DFT results

ordered InAs0.25P0.125Sb0.625 (space group No. 8) by DFT (r2SCAN) => mixing energy relative to In8P3Sb5 and In8As3Sb5 in the Cm structure 0.309 meV per atom